Computed values

Ir7V in #225 by GGA-PBEsol → near-Fermi-level density of states (DOS, window half-width ≈ 0.2 eV) 0.757 states/eV per atom, isotropic shear modulus μ (Hill approximation) 238.9 GPa, Hill Young's modulus EH 590.1 GPa, single-crystal elastic constant C11 622.8 GPa, single-crystal elastic constant C12 245.3 GPa, single-crystal elastic constant C44 279.7 GPa
Al2KF7 in #65 by r²SCAN → V/N 11.1 Å3/atom
ZnCdHf in #129 by GGA-PBEsol → bulk modulus B 93 GPa
Sn4AsI3Br2 in #12 by HSE → highest phonon frequency at q = 0 for the cell used in the calculation 162.3 cm-1, alloy formation enthalpy from the C2/m parent compounds Sn4AsI5 and Sn4AsBr5 0.417 meV/atom
Hf2W3VC6 in P3m1 by GGA-PBEsol → near-Fermi-level density of states (DOS, window half-width ≈ 0.4 eV) 0.401 states/eV per atom
Ti2PtNiAl2 in P-6m2 by GGA-PBEsol → near-Fermi-level density of states (DOS, window half-width ≈ 0.2 eV) 0.758 states/eV per atom, isotropic shear modulus μ (Hill approximation) 51.16 GPa, Hill Young's modulus EH 138.6 GPa, single-crystal elastic constant C11 290.4 GPa, single-crystal elastic constant C12 129.9 GPa, single-crystal elastic constant C13 104.3 GPa
Pb5SSe3Te in #160 by PET-OMat-S (machine-learned potential) → single-crystal elastic constant C44 34.63 GPa, νH 0.281, longitudinal wave velocity of the polycrystalline aggregate 3.047 km s⁻¹, transverse acoustic velocity vT in polycrystalline form 1.682 km s⁻¹, Debye temperature (elastic) 178.7 K
TiCo2Ge in Fm-3m, +2% biaxial strain in the (110) plane by r²SCAN → wavenumber of the lowest-lying optical phonon at the Brillouin zone centre (negative if imaginary) 190.7 cm-1